Simulation summary

Q: What does HSE give for a nearest-neighbor F_O–Nb_Hf pair in monoclinic hafnium dioxide (charge -1, spin 1/2, on the O site with 3 Hf at a mean 2.08 Å, about C1 symmetry, nucleus: Hf with 6 O at 2.04 to 2.20 Å and 1 F at 2.22 Å, 3.58 Å from the atom with the most spin) (remark: hardly checked against measurements for such a metal; this charge is never the stable one; the isotropic part lacks core polarization)?
A: The principal ¹⁷⁷Hf hyperfine value (smallest in size) is 5.90 MHz, the principal ¹⁷⁷Hf hyperfine value (middle in size) is 6.30 MHz and the principal ¹⁷⁷Hf hyperfine value (largest in size) is 6.83 MHz.